Computed values

## zinc gallium selenide [C2]
derived from HSE06, and from the study of doping limits (r2SCAN+rVV10, against HSE06's band edges) results
Fermi energy range ΔE_F between the two doping limits: 0.78 eV

## RuC2O2I2 [C2/c]
r2SCAN+rVV10 results
volume per atom: 23.2 Å3/atom

## CsAlAs2SeS4 [P1]
r2SCAN meta-GGA results
theoretical density: 3.29 g/cm³
E_hull (compound itself excluded from the hull): 21 meV per atom
crystal binding energy relative to isolated atoms: 3.47 eV/atom

## CoNi3Si6P2 [R-3m], (02-21) slab, spin-restricted
r2SCAN meta-GGA results
γ_surf: 0.88 J/m2

## Sr15PtTi16O48 [I4mm]
r2SCAN meta-GGA results
theoretical energy gap including spin-orbit interaction: 1.82 eV

## thulium vanadate [I41/a]
r2SCAN meta-GGA results
remark: 4f moments left out
magnetic moment: 0.00 μB per atom

## Mo3(OH)I5 [C2/c]
r2SCAN meta-GGA results
formation enthalpy: -0.60 eV/atom

## ThPaC2 [R-3m]
RPA on RPBE's orbitals, for r2SCAN+rVV10's lowest face results
surface energy γ (RPA): 1.49 J/m2

## Mn2FeN3 [C2/c], (010) slab
r2SCAN meta-GGA results
γ_surf: 1.22 J/m2

## NaSr4GdYAl(BO3)6 [P1]
HSE06 hybrid DFT results
theoretical E_g (direct): 6.77 eV

## B4As3P [P63mc]
r2SCAN+rVV10 results
volume per atom: 13.1 Å3/atom

## AcNiC2 [Amm2]
r2SCAN meta-GGA results
B_0: 127 GPa

## Zn4Be3Si3O13 [P-43n]
r2SCAN meta-GGA results
elastic shear modulus: 63 GPa
Young's modulus (Y): 165 GPa

## Na2BaCuGaSi3 [Pmn21], neutral Cu-site vacancy
r2SCAN meta-GGA results
total magnetic moment difference (cell with one vacancy minus perfect cell): 0.00 Bohr magnetons

## Fe15Co12Cu2Ga3 [P-4m2]
r2SCAN meta-GGA results
volume per atom: 11.7 Å3/atom

## Al2VO4 [Pnma]
r2SCAN+U results
maximum local moment m_max: 2.26 Bohr magnetons
saturation magnetic polarisation J_s: 0.00 T
lowest energy among non-FM spin configurations, referenced to FM: -3 meV per magnetic atom

## Sc4Ir5Ga [P4/mmm], (001) surface
r2SCAN meta-GGA results
γ_surf: 2.03 J/m2

## ScCuSb [P-6m2]
r2SCAN meta-GGA results
formation enthalpy: -0.68 eV/atom

## Yb3Cd2As2Se2 [R-3m], neutral Se-site vacancy, Se-rich
r2SCAN meta-GGA results
E_f: 5.24 eV

## double perovskite La2MgHfO6
r2SCAN meta-GGA results
remark: without LO-TO splitting
highest phonon wavenumber at q = 0 (without LO–TO splitting): 693 1/cm

## Mg7Be15In2Te24 [P1]
r2SCAN meta-GGA results
volume per atom: 26.7 Å3/atom

## Be2SiC2 [P-4m2]
HSE06 hybrid DFT results
theoretical E_g (direct): 1.79 eV

## calcium titanate-type magnesium aluminate
r2SCAN meta-GGA results
magnetic moment: 0.00 μB per atom

## tin(IV) sulfate [Pc], carriers: electrons
HSE06 hybrid DFT results
smallest vertical energy difference, up to 5 eV, between the electron band and the next band near the conduction band edge in HSE06: 1.94 eV